First-principles data

* AlCu$_{6}$Ag$_{5}$ in Cm, #8, neutral Ag-on-Cu antisite defect (site 1 of 6), simulation box of 36 atoms: PBEsol (remark: doubtful) DOS within ~0.4 eV of E$_{F}$ 0.278 states/eV per atom